gas-phase reaction ScCl2(NH2) → ScCl2 + NH2 by a collision-limit estimate on ωB97M-V//PBE0-D3(BJ) (remark: not checked against measurements) → upper-bound log10 k(p→∞) at 200 °C, with k in s⁻¹ -28.2, upper-bound log10 k(p→∞) at 300 °C, with k in s⁻¹ -20.2, upper-bound log10 k(p→∞) at 400 °C, with k in s⁻¹ -14.6
the gas-phase reaction [InH2Cl]2 → 2 InH2Cl by a collision-limit estimate on r2SCAN-D4//PBE0-D3(BJ) (remark: not checked against measurements) → upper-bound log10 k(p→∞) at 200 °C, with k in s⁻¹ 3.1, upper-bound log10 k(p→∞) at 300 °C, with k in s⁻¹ 5.6, upper-bound log10 k(p→∞) at 400 °C, with k in s⁻¹ 7.4
gas-phase reaction TiCl3(NEtMe) → TiCl3 + NEtMe by a collision-limit estimate on ωB97M-V//PBE0-D3(BJ) (remark: not checked against measurements; unsure, as CCSD(T) disagrees) → upper-bound log10 k(p→∞) at 200 °C, with k in s⁻¹ -11.6, upper-bound log10 k(p→∞) at 300 °C, with k in s⁻¹ -6.2, upper-bound log10 k(p→∞) at 400 °C, with k in s⁻¹ -2.5
the gas-phase reaction Li(nacnac) → Li + nacnac, nacnac: N,N'-dimethyl-2,4-pentanediiminato by a collision-limit estimate on ωB97M(2)//PBE0-D3(BJ) (remark: not checked against measurements) → upper-bound log10 k(p→∞) at 200 °C, with k in s⁻¹ -25.6, upper-bound log10 k(p→∞) at 300 °C, with k in s⁻¹ -18.1, upper-bound log10 k(p→∞) at 400 °C, with k in s⁻¹ -12.8
the gas-phase reaction MnCp(C2H4)(CO)2 → MnCp(CO)2 + C2H4 by a collision-limit estimate on PBE0-D3(BJ) (remark: not checked against measurements; a ground state's spin is unsure) → upper-bound log10 k(p→∞) at 200 °C, with k in s⁻¹ 7.1, upper-bound log10 k(p→∞) at 300 °C, with k in s⁻¹ 9.3, upper-bound log10 k(p→∞) at 400 °C, with k in s⁻¹ 10.9
gas-phase reaction [Zn(OH)2]2 → 2 Zn(OH)2 by a collision-limit estimate on ωB97M(2)//PBE0-D3(BJ) (remark: not checked against measurements) → upper-bound log10 k(p→∞) at 200 °C, with k in s⁻¹ 1.5, upper-bound log10 k(p→∞) at 300 °C, with k in s⁻¹ 4.4, upper-bound log10 k(p→∞) at 400 °C, with k in s⁻¹ 6.4
gas-phase reaction Ga(NEt2)3 → Ga(NEt2)2 + NEt2 by a collision-limit estimate on r2SCAN-D4//PBE0-D3(BJ) (remark: not checked against measurements) → upper-bound log10 k(p→∞) at 200 °C, with k in s⁻¹ -9.2, upper-bound log10 k(p→∞) at 300 °C, with k in s⁻¹ -4.0, upper-bound log10 k(p→∞) at 400 °C, with k in s⁻¹ -0.4
gas-phase reaction InMe2Br → InMeBr + Me by a collision-limit estimate on PBE0-D3(BJ) (remark: not checked against measurements) → upper-bound log10 k(p→∞) at 200 °C, with k in s⁻¹ -9.3, upper-bound log10 k(p→∞) at 300 °C, with k in s⁻¹ -4.5, upper-bound log10 k(p→∞) at 400 °C, with k in s⁻¹ -1.1
the gas-phase reaction MoO → Mo + O by a collision-limit estimate on PBE0-D3(BJ) (remark: not checked against measurements) → upper-bound log10 k(p→∞) at 200 °C, with k in s⁻¹ -38.5, upper-bound log10 k(p→∞) at 300 °C, with k in s⁻¹ -29.1, upper-bound log10 k(p→∞) at 400 °C, with k in s⁻¹ -22.5
gas-phase reaction GeF3 → GeF2 + F by a collision-limit estimate on ωB97M-V//PBE0-D3(BJ) (remark: not checked against measurements) → upper-bound log10 k(p→∞) at 200 °C, with k in s⁻¹ -13.3, upper-bound log10 k(p→∞) at 300 °C, with k in s⁻¹ -8.1, upper-bound log10 k(p→∞) at 400 °C, with k in s⁻¹ -4.4
gas-phase reaction Fe(CO)4(PF3) → Fe(CO)3(PF3) + CO by a collision-limit estimate on r2SCAN-D4//PBE0-D3(BJ) (remark: not checked against measurements) → upper-bound log10 k(p→∞) at 200 °C, with k in s⁻¹ -1.5, upper-bound log10 k(p→∞) at 300 °C, with k in s⁻¹ 2.1, upper-bound log10 k(p→∞) at 400 °C, with k in s⁻¹ 4.6
gas-phase reaction HfCp2Me2 → HfCp2Me + Me by a collision-limit estimate on CCSD(T)//PBE0-D3(BJ) (remark: not checked against measurements) → upper-bound log10 k(p→∞) at 200 °C, with k in s⁻¹ -12.1, upper-bound log10 k(p→∞) at 300 °C, with k in s⁻¹ -6.7, upper-bound log10 k(p→∞) at 400 °C, with k in s⁻¹ -3.0
the gas-phase reaction Mo(PhEt)2 → Mo(PhEt) + PhEt, PhEt: ethylbenzene by a collision-limit estimate on ωB97M-V//PBE0-D3(BJ) (remark: not checked against measurements; unsure, as CCSD(T) disagrees) → upper-bound log10 k(p→∞) at 200 °C, with k in s⁻¹ -16.8, upper-bound log10 k(p→∞) at 300 °C, with k in s⁻¹ -10.2, upper-bound log10 k(p→∞) at 400 °C, with k in s⁻¹ -5.6
gas-phase reaction TeHCl → TeH + Cl by a collision-limit estimate on CCSD(T)//PBE0-D3(BJ) (remark: not checked against measurements; spin-orbit coupling is treated only roughly) → upper-bound log10 k(p→∞) at 200 °C, with k in s⁻¹ -10.8, upper-bound log10 k(p→∞) at 300 °C, with k in s⁻¹ -6.2, upper-bound log10 k(p→∞) at 400 °C, with k in s⁻¹ -3.0
gas-phase reaction ZnMe(acac) → Zn(acac) + Me, acac: acetylacetonato by a collision-limit estimate on ωB97M(2)//PBE0-D3(BJ) (remark: not checked against measurements) → upper-bound log10 k(p→∞) at 200 °C, with k in s⁻¹ -16.9, upper-bound log10 k(p→∞) at 300 °C, with k in s⁻¹ -10.8, upper-bound log10 k(p→∞) at 400 °C, with k in s⁻¹ -6.5
gas-phase reaction InMe2Et → InMe2 + Et by a collision-limit estimate on r2SCAN-D4//PBE0-D3(BJ) (remark: not checked against measurements) → upper-bound log10 k(p→∞) at 200 °C, with k in s⁻¹ -4.8, upper-bound log10 k(p→∞) at 300 °C, with k in s⁻¹ -0.6, upper-bound log10 k(p→∞) at 400 °C, with k in s⁻¹ 2.3
the gas-phase reaction [InMe2(OH)]2 → 2 InMe2(OH) by a collision-limit estimate on ωB97M-V//PBE0-D3(BJ) (remark: not checked against measurements) → upper-bound log10 k(p→∞) at 200 °C, with k in s⁻¹ -2.2, upper-bound log10 k(p→∞) at 300 °C, with k in s⁻¹ 1.6, upper-bound log10 k(p→∞) at 400 °C, with k in s⁻¹ 4.4
gas-phase reaction SiH3I → SiH2I + H by a collision-limit estimate on CCSD(T)//PBE0-D3(BJ) (remark: not checked against measurements) → upper-bound log10 k(p→∞) at 200 °C, with k in s⁻¹ -24.2, upper-bound log10 k(p→∞) at 300 °C, with k in s⁻¹ -17.0, upper-bound log10 k(p→∞) at 400 °C, with k in s⁻¹ -11.9
gas-phase reaction SrH2 → SrH + H by a collision-limit estimate on ωB97M-V//PBE0-D3(BJ) (remark: not checked against measurements) → upper-bound log10 k(p→∞) at 200 °C, with k in s⁻¹ -11.8, upper-bound log10 k(p→∞) at 300 °C, with k in s⁻¹ -7.1, upper-bound log10 k(p→∞) at 400 °C, with k in s⁻¹ -3.7
the gas-phase reaction TaCl4(NEtMe) → TaCl3(NEtMe) + Cl by a collision-limit estimate on ωB97M(2)//PBE0-D3(BJ) (remark: not checked against measurements) → upper-bound log10 k(p→∞) at 200 °C, with k in s⁻¹ -23.8, upper-bound log10 k(p→∞) at 300 °C, with k in s⁻¹ -16.7, upper-bound log10 k(p→∞) at 400 °C, with k in s⁻¹ -11.8
gas-phase reaction Rh(iPr-amd)(CO)2 → Rh(iPr-amd)(CO) + CO, iPr-amd: N,N'-diisopropylacetamidinato by a collision-limit estimate on r2SCAN-D4//PBE0-D3(BJ) (remark: not checked against measurements) → upper-bound log10 k(p→∞) at 200 °C, with k in s⁻¹ -8.9, upper-bound log10 k(p→∞) at 300 °C, with k in s⁻¹ -4.2, upper-bound log10 k(p→∞) at 400 °C, with k in s⁻¹ -0.9
the gas-phase reaction Ti(NMe2)3(dmae) → Ti(NMe2)3 + dmae, dmae: 2-dimethylaminoethoxo by a collision-limit estimate on CCSD(T)//PBE0-D3(BJ) (remark: not checked against measurements) → upper-bound log10 k(p→∞) at 200 °C, with k in s⁻¹ -30.9, upper-bound log10 k(p→∞) at 300 °C, with k in s⁻¹ -21.8, upper-bound log10 k(p→∞) at 400 °C, with k in s⁻¹ -15.4
gas-phase reaction [MgF2]2 → 2 MgF2 by a collision-limit estimate on r2SCAN-D4//PBE0-D3(BJ) (remark: not checked against measurements) → upper-bound log10 k(p→∞) at 200 °C, with k in s⁻¹ -11.2, upper-bound log10 k(p→∞) at 300 °C, with k in s⁻¹ -6.3, upper-bound log10 k(p→∞) at 400 °C, with k in s⁻¹ -2.9
the gas-phase reaction AlMe2(NMe2) → AlMe(NMe2) + Me by a collision-limit estimate on CCSD(T)//PBE0-D3(BJ) (remark: not checked against measurements) → upper-bound log10 k(p→∞) at 200 °C, with k in s⁻¹ -20.1, upper-bound log10 k(p→∞) at 300 °C, with k in s⁻¹ -13.4, upper-bound log10 k(p→∞) at 400 °C, with k in s⁻¹ -8.7